First-principles data

Q: What does r2SCAN+D3(BJ) give for trigonal SbSeBr [P3m1] (P3m1 configuration, 12% heteroatomic pairs)?
A: The DOS near E_F (about ±0.4 eV) is 0.385 states/eV per atom and the E − E(P63mc ordering) is 171.3 meV/atom.

Q: What does HSE12s give for monoclinic C2H6Zn [P21/c] (P = 6 GPa)?
A: The calculated energy band gap is 5.1 eV.